Within AK13, Sr2GeSiN4 in I-4 is found to have a calculated lowest direct bandgap of 4.610 eV.
PbGaIO6 in P312 ((0001)-plane biaxial strain: +1%) was studied in DD-r²SCANH, where its calculated lowest direct bandgap equals 4.290 eV.